First-principles data

Calculations on cubic Co2MnSn(110) with a cubic Ni3Ge(110) overlayer with r2SCAN+rVV10 yield a work of interfacial separation of 4.09 J m⁻², a shortest nearest-neighbour distance across the interface of 2.40 Å and a contact potential difference of 0.08 eV.
With r2SCAN+rVV10 with HSE06 band edges, we obtain for TaN(10-10) (P-6m2) on monoclinic Ga2O3(100) (remark: this method failed a lab check: a barrier's change between two metals on one substrate) a ΦBn of 0.71 eV and a ΦBp of 3.46 eV.
Calculations on amorphous HfSiO4 covered by Nb with r2SCAN (remark: a learned potential made the glass) yield a work function of the separated electrode of 3.687 eV and a W_sep (unrelaxed) of 2.272 J m⁻².
With r2SCAN+rVV10, we obtain for tetragonal CuBSe2(101) with a cubic Fe4N(100) overlayer a shortest nearest-neighbour distance across the interface of 2.42 Å and an interface dipole potential step ΔV of -0.22 eV.